Calculated properties

| compound | space group | system | functional | BE relative to the VBM [eV] | XPS binding energy shift [eV] | initial-state component of the XPS chemical shift [eV] | screening contribution to ΔEB [eV] |
|---|---|---|---|---|---|---|---|
| triclinic ordered Ga1.5Al0.5O3 | P-1, #2 | inner-shell 1s electrons of O atoms, reference: IrO2, in space group 136 | r²SCAN | 528.82 | -1.18 | -3.29 | 2.11 |